First-principles data

According to r2SCAN + SOC, FePS (Pmn2<sub>1</sub>) has an orbital moments (spins along a, Fe) of 0.013 μB and an orbital moments (spins along c, Fe) of 0.025 μB. According to r2SCAN + SOC, Ac<sub>2</sub>MgO<sub>6</sub>Ru (Fm-3m) has an orbital moments (spins along [1 −1 −1], Ru) of -0.005 μB, an orbital moments (spins along [1 −1 −1], O) of 0.003 μB, an orbital moments (spins along [110], Ru) of 0.069 μB and an orbital moments (spins along [110], O) of 0.004 μB.